DFT results

Calculations on Lu2Si2Se7 (C2/m, no. 12) with MACE-MPA-0 (machine-learned potential) yield a formation energy from the elements of -0.87 eV atom⁻¹.

Calculations on Hg2MnZnS2Se2 (P1) (+3% biaxial strain in the (001) plane) with M06-SX yield a magnetization M of 0.00 μ_B/atom.